Computed values

GeIn2Te4 (R-3m) by r²SCAN+rVV10 (remark: without LO-TO splitting) -> top zone-centre optical mode 163 cm^-1